PBEsol predicts that ZrMnNi6 in No. 123 has a formation energy of -0.25 eV atom⁻¹. PET-OMat-S (machine-learned potential) predicts that BaPtCdGa2 in I-4m2 has a formation energy of -0.48 eV atom⁻¹. PET-OMat-S (machine-learned potential) gives In2Ga2B4AsP7 in P1 (P1 order with 26% unlike pairs) (remark: doubtful: a label or description may not fit the structure that was computed) a formation energy of -0.11 eV atom⁻¹. r2SCAN-L predicts that LuAl2Ga6 in No. 191 has a formation energy of -0.02 eV atom⁻¹. PBEsol gives LaCu2BiO2Te2 in No. 35 (chemically ordered, Cmm2) (remark: doubtful: it relaxed to a cell whose proportions differ from the given one's by over 8%) a formation energy of -1.26 eV atom⁻¹. LAK gives SrSc2FeO6 in No. 148 (remark: doubtful: it includes the strain energy of another functional's geometry) a formation energy of -2.84 eV atom⁻¹. LDA gives C7H6N4Se in No. 2 (remark: doubtful: it includes the strain energy of another functional's geometry) a formation energy of 0.06 eV atom⁻¹. PBEsol predicts that Ge2Si2C in No. 44 has a formation energy of 0.38 eV atom⁻¹. PET-OMat-S (machine-learned potential) predicts that Nb2MnCu9 in No. 123 (remark: not the ground state) has a formation energy of 0.25 eV atom⁻¹. MACE-MPA-0 (machine-learned potential) gives HfZrOsCo in No. 216 a formation energy of -0.49 eV atom⁻¹. SevenNet-l3i5 (machine-learned potential) predicts that cesium hexafluorostannate(IV) in No. 225 has a formation energy of -2.80 eV atom⁻¹. PBEsol predicts that VMo2 in No. 11 has a formation energy of -0.09 eV atom⁻¹. PBEsol gives MnCo2Ni in P4/mmm (remark: not the ground state; doubtful) a formation energy of 0.03 eV atom⁻¹. PET-OMat-S (machine-learned potential) predicts that CaCo2Sn2 in I4/mmm has a formation energy of -0.18 eV atom⁻¹. r2SCAN predicts that CoRh in No. 164 has a formation energy of 0.04 eV atom⁻¹. PBEsol predicts that GaAl5P4As2 in No. 8 has a formation energy of -0.49 eV atom⁻¹. PBEsol predicts that Ta5WCr4 in No. 123 has a formation energy of -0.02 eV atom⁻¹. r2SCAN predicts that In2AlSb3 in Cmcm (remark: doubtful: it relaxed to a cell whose proportions differ from the given one's by over 8%) has a formation energy of -0.01 eV atom⁻¹. HSE06 predicts that Lu4FeZn3 in P4/mmm has a formation energy of -0.15 eV atom⁻¹. PBEsol predicts that Ba3SrPd2O6 in C2 has a formation energy of -2.11 eV atom⁻¹. PBEsol gives Fe5Ge in No. 65 (remark: doubtful: it relaxed to a cell whose proportions differ from the given one's by over 8%) a formation energy of -0.07 eV atom⁻¹. LDA predicts that FeP2S4 in No. 12 (remark: doubtful: it includes the strain energy of another functional's geometry) has a formation energy of -0.24 eV atom⁻¹. RPA@r2SCAN predicts that TiIrCuIn in No. 216 has a formation energy of -0.38 eV atom⁻¹. PET-OMat-S (machine-learned potential) predicts that Cr3Se4 in No. 2 (remark: doubtful) has a formation energy of -0.49 eV atom⁻¹. r2SCAN gives Ba2Y2Ge2O in No. 139 a formation energy of -1.59 eV atom⁻¹. HSE06 predicts that TiTaRu3Al3 in Pmm2 (remark: doubtful: it includes the strain energy of another functional's geometry) has a formation energy of -0.55 eV atom⁻¹. BEEF-vdW gives InGa3AsBi3 in No. 38 a formation energy of -0.04 eV atom⁻¹. r2SCAN predicts that Ti3Ag3Co2 in R-3m (remark: doubtful: a missing or small moment may come from starting with too little spin, or none) has a formation energy of 0.30 eV atom⁻¹. vdW-DF-cx gives CaSnBi2O8 in No. 65 a formation energy of -1.43 eV atom⁻¹. PBEsol predicts that Hf4CN2 in No. 1 (P1 ordering, 75% unlike pairs) has a formation energy of -1.38 eV atom⁻¹. r2SCAN predicts that cubic perovskite TlNiF3 has a formation energy of -2.14 eV atom⁻¹. r2SCAN+rVV10 gives Cr3Cu in No. 65 a formation energy of 0.35 eV atom⁻¹.